Y2AgSn (space group P4/mmm) was studied in PBEsol, where its DOS within ~0.4 eV of EF equals 0.797 states/eV per atom.
Within TM, a neutral niobium-on-rhodium antisite in Co2 Nb2 Rh1 (space group P4/mbm) (30-site supercell) is found to have a DOS within ~0.4 eV of EF of 0.769 states/eV per atom.
Within BLYP, Al5 Mo1 (space group R3̄c) is found to have a DOS within ~0.4 eV of EF of 0.261 states/eV per atom.
Sulfur substituting for selenium (next to 1 Ir and 2 Sn) in Ir1 Se4 Sn1 (space group C2/m) (sublattice concentration 1/24) was studied in rVV10, where its DOS within ~0.4 eV of EF equals 0.633 states/eV per atom.
Within PBEsol, Ni substituting for Zn (3-fold site) in Sr2PdZn5 (space group P21/m) (1 in 20) is found to have a DOS within ~0.4 eV of EF of 0.494 states/eV per atom.
Within LDA, molybdenum substituting for hafnium (13-fold site) in Hf4 Pd1 (space group I4/mmm) (sublattice concentration 1/20) is found to have a DOS within ~0.4 eV of EF of 1.018 states/eV per atom.
A neutral Pd vacancy in MnPdP (space group P4/nmm) (24-atom cell) was studied in LAK, where its DOS within ~0.4 eV of EF equals 0.437 states/eV per atom, its spin polarisation in the vicinity of the Fermi level equals -10.82 %, its net spin magnetic moment per cell equals 17.82 μB and its highest spin moment of any atom equals 2.596 μB.
Within HISS, phosphorus substituting for selenium (site 1 of 8) in ordered TaW₀.₅Mo₀.₅Se₄ (space group P3m1) (sublattice concentration 1/24) is found to have a DOS within ~0.4 eV of EF of 0.271 states/eV per atom.
A neutral Mg-on-In antisite (next to 4 In and 8 Mg) in Mg4In3Ga2 (space group C2/m) (36-atom cell) was studied in r2SCAN+SOC, where its DOS within ~0.4 eV of EF equals 0.357 states/eV per atom.
Within HSE06, a neutral zinc vacancy (7-fold site) in Ba2 Sn3 Zn6 (space group P31m) (33-site supercell) (remark: doubtful: the average over energy may be far from the value at the Fermi level itself, and can even change the other way) is found to have a DOS within ~0.4 eV of EF of 0.256 states/eV per atom.
Within r2SCAN, Li substituting for Zn in Sr2MgZn (space group P4/mmm) (25% Li) is found to have a DOS within ~0.4 eV of EF of 0.801 states/eV per atom.
Within r2SCAN+SOC, MgScPt (space group Pnma) is found to have a DOS within ~0.4 eV of EF of 0.566 states/eV per atom.
Within PBEsol, ordered Ge₅Sn₀.₅Si₁.₅C (space group Cm) is found to have a DOS within ~0.4 eV of EF of 0.158 states/eV per atom and a mixing energy relative to Ge₅Si₂C and Ge₅Sn₂C in the Cmm2 structure of 14.03 meV per atom.
Gallium substituting for zinc in Al2 La1 Pd4 Zn1 (space group R3̄m) (sublattice concentration 1/4) was studied in r2SCAN, where its DOS within ~0.4 eV of EF equals 0.427 states/eV per atom.
Within MS-PBEl, arsenic substituting for tin in Ca1 Pt1 Sn1 (space group P31m) (sublattice concentration 1/9) is found to have a DOS within ~0.4 eV of EF of 0.456 states/eV per atom.
Within HSE06, germanium substituting for tin in Sn3 Ti5 (space group P6₃/mcm) (sublattice concentration 1/12) is found to have a DOS within ~0.4 eV of EF of 0.507 states/eV per atom.